{"formula": "TiMo₂SnS₈", "sg": "C2/m", "xc": "PET-OMat-S (machine-learned potential)", "bulk modulus B [GPa]": 39}
{"formula": "NaLiCu₂Se₂", "sg": "P4mm", "xc": "PET-OMat-S (machine-learned potential)", "bulk modulus B [GPa]": 31}
{"formula": "Cu₂CdZnO₄", "sg": "P4/mmm", "xc": "PBEsol", "bulk modulus B [GPa]": 175}
{"formula": "rock salt YN", "xc": "PBE", "bulk modulus B [GPa]": 159}